r2SCAN run on HfZrO4 (Pc), Al on Zr's site next to Y on Hf's site, polar orthorhombic phase, Hf and Zr in alternate (001) planes, charge -2 (remark: such values missed their lab check, which had only other elements) finished: initial-state Hf 4f binding-energy shift from the perfect crystal (one atom 3.6 Å from the defect's centre) = -0.54 eV, initial-state Hf 4f binding-energy shift from the perfect crystal (one atom 4.6 Å from the defect's centre) = -0.29 eV, initial-state Zr 3d binding-energy shift from the perfect crystal (one atom 4.6 Å from the defect's centre) = -0.50 eV
r2SCAN run on zircon-type hafnium silicate, La_Hf–B_Si pair, in the q = 0 charge state (remark: such values missed their lab check, which had only other elements) finished: initial-state Hf 4f binding-energy shift from the perfect crystal (one atom 3.9 Å from the defect's centre) = -0.24 eV, initial-state Hf 4f binding-energy shift from the perfect crystal (one atom 5.1 Å from the defect's centre) = 0.44 eV
r2SCAN run on monoclinic hafnium oxide (P21/c), Br_O defect, charge state -1, at the O site coordinated by 3 Hf at 2.04–2.14 Å (remark: such values missed their lab check, which had only other elements; the frozen core may make Hf's shifts 10 to 20% too large) finished: initial-state Hf 4f binding-energy shift from the perfect crystal (one atom 2.5 Å from the defect's centre, the lower in value of 2 sorts there) = -1.09 eV, initial-state Hf 4f binding-energy shift from the perfect crystal (one atom 2.5 Å from the defect's centre, the higher in value of 2 sorts there) = 0.03 eV, initial-state Hf 4f binding-energy shift from the perfect crystal (one atom 2.7 Å from the defect's centre) = 0.17 eV, initial-state Hf 4f binding-energy shift from the perfect crystal (one atom 3.1 Å from the defect's centre) = -0.05 eV, initial-state Hf 4f binding-energy shift from the perfect crystal (one atom 3.3 Å from the defect's centre) = 0.00 eV, initial-state Hf 4f binding-energy shift from the perfect crystal (one atom 4.5 Å from the defect's centre) = -0.32 eV